## GdRh5Cd3B (P2/m)
r²SCAN results
magnetic moment: 0.00 μB per atom

## rhombohedral Na$_{2}$MgSc$_{2}$S$_{5}$ (#160)
r²SCAN+rVV10 results
magnetic moment: 0.00 μB per atom